DFT results

ZrPt6Zn5 (C2/m) was studied in BEEF-vdW, where its electronic density of states near the Fermi level (within about 0.4 eV) equals 0.263 states/eV per atom.
A neutral O vacancy (next to 1 Ge and 2 Hf) in monoclinic GeHf$_2$O$_8$Ti (#10) (calculated in a cell of 24 atoms) was studied in DFT (r2SCAN), where its average outward relaxation of the first-neighbor shell around the defect equals -0.026 Å and its largest displacement of a host atom equals 0.219 Å.
Within DFT (r2SCAN), trigonal AcFeH$_6$Na (#156) is found to have a calculated max. energy gap near E$_F$ of 1.259 eV and a calculated energy separation between the highest filled and lowest empty states of 1.259 eV.
cubic Ba$_2$CrO$_6$Zr (#225) was studied in r2SCAN+rVV10, where its electronic density of states near the Fermi level (within about 0.4 eV) equals 0.323 states/eV per atom, its near-E$_F$ spin polarization equals 99.94 % and its largest atomic spin magnetic moment equals 1.871 Bohr magnetons.
Within r2SCAN+D3(BJ), a free-standing 2D crystal of monoclinic Pt$_2$S$_3$Se$_3$V (#8) (N = 2 layers) is found to have a cleavage energy E$_{cl}$ of 0.46 J/m².
A (311) slab of L12 Rh$_3$Sc (film 3.5 angstroms in thickness) was studied in r2SCAN+rVV10, where its vacuum work function equals 4.08 eV.
hexagonal Co$_3$FeY$_2$ (#194) was studied in HISS, where its electronic density of states near the Fermi level (within about 0.4 eV) equals 0.409 states/eV per atom, its near-E$_F$ spin polarization equals -21.40 % and its largest atomic spin magnetic moment equals 2.954 Bohr magnetons.
The (110) surface of PuAs (Fm-3m) (12.2 Å film) was studied in r2SCAN+SOC, where its magnetization M equals 2.42 μB/atom.
orthorhombic Mn$_3$NSn (#63) was studied in BEEF-vdW (remark: doubtful: it includes the strain energy of another functional's geometry), where its formation energy per atom equals -0.03 eV/atom.
Within BEEF-vdW, a (010) slab of monoclinic AlB$_2$GaP$_4$ (#8) (film 8.7 angstroms in thickness) is found to have an electron affinity (EA) of 4.83 eV.
Within DFT (LDA), Pb at the In position (site 2 of 2) in trigonal Al$_4$AsIn$_2$N$_5$ (#156) (substitution level 1/8) (remark: doubtful: it includes the strain energy of another functional's geometry) is found to have a substitution energy E$_{sub}$ of 2.30 eV.
A neutral Te vacancy (site 7 of 8) in trigonal MoTe$_8$V$_2$W (#156) (48-atom supercell, referenced to the pure elements) was studied in DFT (r2SCAN) (remark: doubtful: it includes the strain energy of another functional's geometry), where its E$_{form}$ equals 1.32 eV.
A neutral Sr vacancy in cubic AgPd$_4$Sr (#216) (24-atom supercell, referenced to the pure elements) was studied in DFT (r2SCAN) (remark: doubtful), where its E$_{form}$ equals 4.03 eV.
Within DFT (r2SCAN), P at the Ge position (next to 2 Ge and 2 Sn) in orthorhombic ordered Sn$_{1.5}$Ge$_{2.5}$C (#44) (substitution level 1/25) is found to have a length of lattice vector a of 3.847 Å, a unit-cell parameter b of 3.916 Å, a cell length c of 28.04 Å, a mean dopant-site bond length (CN = 4) of 2.463 Å and a change in cell volume per atom of -0.299 %.
Within hybrid DFT (HSE06), orthorhombic Cu$_2$HgS$_2$SiTe$_2$ (#42) is found to have an energy of mixing ΔE$_{mix}$ (reference states: Cu$_2$HgSiTe$_4$ and Cu$_2$HgSiS$_4$, both in space group I$\bar{4}$2m) of 44.29 meV/atom.
A (100) slab of orthorhombic CaGePdZn$_2$ (#44) (film 4.1 angstroms in thickness) was studied in PET-OMAD-S (machine-learned potential), where its γ$_{surf}$ equals 1.01 J/m².
Within revTPSS, orthorhombic Al$_2$As$_2$In$_2$NP (#25) (remark: doubtful: it includes the strain energy of another functional's geometry) is found to have an energy of mixing ΔE$_{mix}$ (reference states: In$_4$NPAs$_2$ and Al$_4$NPAs$_2$, both in space group Pmm2) of 38.68 meV/atom.
Within DFT-PBEsol, orthorhombic ordered ZnS$_{0.5}$Se$_{0.5}$ (#31) is found to have a V/N of 20.8 A^3/atom.
A (100) slab of tetragonal LaNiRhSbSn (#129) (film 6.6 angstroms in thickness) was studied in hybrid DFT (HSE06) (remark: doubtful), where its electronic density of states near the Fermi level (within about 0.2 eV) equals 0.439 states/eV per atom.
A (001) slab of tetragonal La$_4$OZn$_2$ (#139) (film 14.6 angstroms in thickness) was studied in DFT (LDA), where its electronic density of states near the Fermi level (within about 0.2 eV) equals 0.834 states/eV per atom.
Within hybrid DFT (HSE06), a (100) slab of tetragonal InLaO (#129) (film 6.1 angstroms in thickness) (remark: doubtful: it includes the strain energy of another functional's geometry) is found to have a γ$_{surf}$ of 0.72 J/m².
Within r2SCAN+D3(BJ)-ATM, a neutral Al vacancy (site 2 of 2) in Ga6Al2AsSb7 (P3m1) (48-atom cell, from the pure elements) (remark: doubtful: it includes the strain energy of another functional's geometry) is found to have an E$_{form}$ of 2.63 eV.
Within hybrid DFT (HSE06), Mg2Zr2PdPt3 (Imm2) is found to have a formation energy per atom of -1.02 eV/atom.
Within hybrid DFT (HSE06), a (110) slab of monoclinic AgGaOS (#14) (film 9.2 angstroms in thickness) is found to have an ionization potential (IP) of 6.35 eV.